Simulation summary

Bi2SeTe2, two-dimensional crystal, parallel-stacked bilayer, Te on top of Te | DFT (LDA) (remark: doubtful) | electron affinity χ: 5.30 eV
ZrS2, two-dimensional crystal, bilayer, 180° twist, S on top of S | HSEsol | electron affinity χ: 5.28 eV
WTe2, two-dimensional crystal, bilayer, 180° twist, Te above a hollow site | DFT-PBE | electron affinity χ: 3.57 eV
MoTe2, sheet, two layers, turned 180°, Te over Te | HSEsol | electron affinity χ: 3.74 eV
InSe, sheet | rev-vdW-DF2 | electron affinity χ: 4.74 eV
InGaSe2, two-dimensional crystal, bilayer, parallel stacking, Se over In | hybrid DFT (HSE06) (remark: doubtful) | electron affinity χ: 4.38 eV
InGaSTe, two-dimensional crystal, bilayer, parallel stacking, S over Ga | DFT (LDA) (remark: doubtful) | electron affinity χ: 4.13 eV
Al2SeS, two-dimensional crystal | r2SCAN+D3(BJ) | electron affinity χ: 3.87 eV
Y2Te2Se, two-dimensional crystal | revPBE+D3(BJ)-ATM | electron affinity χ: 4.79 eV
InSbSe2Te, two-dimensional crystal | RPBE+D3 (remark: doubtful) | electron affinity χ: 4.88 eV
InGaSSe, sheet, two layers, parallel, S over Se | HSE06@PBE (remark: doubtful) | electron affinity χ: 3.71 eV
BN, two-dimensional crystal, bilayer, parallel stacking, N over B | DFT (LDA) (remark: doubtful) | electron affinity χ: 1.72 eV
InGaTe2, two-dimensional crystal, untwisted bilayer, Te facing a hollow of the other layer | PBEsol+D3(BJ) (remark: doubtful) | electron affinity χ: 3.85 eV
InS, sheet, two layers, turned 180°, S over a hollow | PBE+D3 | electron affinity χ: 4.75 eV
SnSb2Te4, two-dimensional crystal, bilayer, 0° twist, Te over deeper-lying Te | HSE06@PBE | electron affinity χ: 4.18 eV
WSSe, two-dimensional crystal, bilayer, parallel stacking, Se over S | LDA+SOC (remark: doubtful) | electron affinity χ: 5.01 eV
PtSe2, two-dimensional crystal | PBE+D3(BJ) | electron affinity χ: 4.30 eV
SnO2, two-dimensional crystal, bilayer, 0° twist, O over deeper-lying O | DFT-PBEsol | electron affinity χ: 6.09 eV
Bi2Te3, two-dimensional crystal, bilayer, 0° twist, Te over deeper-lying Te | hybrid DFT (HSE06) | electron affinity χ: 4.35 eV
BiSbSeTe2, sheet, two layers, turned 180°, Te over Se | hybrid DFT (HSE06) (remark: doubtful) | electron affinity χ: 4.26 eV
ZrSeTe, two-dimensional crystal, bilayer, parallel stacking, Te over Se | DFT-PBE (remark: doubtful) | electron affinity χ: 5.10 eV
Al2TeSe, two-dimensional crystal, bilayer, 180° twist, Se above a hollow site | PBE+D3(BJ) (remark: doubtful) | electron affinity χ: 3.68 eV
InTe, two-dimensional crystal, bilayer, 180° twist, Te on top of In | PBEsol+D3 | electron affinity χ: 4.06 eV
WSeTe, two-dimensional crystal, bilayer, 180° twist, Te above a hollow site | r2SCAN+rVV10 (remark: doubtful) | electron affinity χ: 4.56 eV
CuI, two-dimensional crystal, bilayer, parallel stacking, I over Cu | revPBE+D3(BJ) | electron affinity χ: 2.69 eV
CdBr2, two-dimensional crystal, parallel-stacked bilayer, Br on top of Br | DFT (LDA) | electron affinity χ: 4.20 eV
BiSbSe2Te, two-dimensional crystal, bilayer, 180° twist, Se on top of Te | DFT (LDA) | electron affinity χ: 4.92 eV
GaS, sheet | PBE+D3(BJ) | electron affinity χ: 3.77 eV
Sb2SSeTe, sheet, two layers, parallel, Te over Se | PBE+D3(BJ) (remark: doubtful) | electron affinity χ: 5.51 eV
BiSbTe3, two-dimensional crystal | DFT (r2SCAN) (remark: doubtful) | electron affinity χ: 4.20 eV
MoSeTe, two-dimensional crystal, bilayer, parallel stacking, Te over Mo | PBE+D3(BJ) (remark: doubtful) | electron affinity χ: 4.75 eV
MoSe2, two-dimensional crystal, parallel-stacked bilayer, Se on top of Se | DFT (LDA) | electron affinity χ: 4.14 eV